Computed values

zinc-blende AlP in F-43m / r²SCAN / calculated E_gap: 1.87 eV [measured: band gap = 2.45 eV (300 K)]
monoclinic Sb6Al2N7P in Cm, same cell size and shape as In6Al2N7P / GGA-PBE / N(E) within ~0.4 eV of E_F: 0.186 states/eV per atom